PBE+U run on rutile chromium dioxide (P42/mnm) finished: spin moment of Cr = 1.99 μB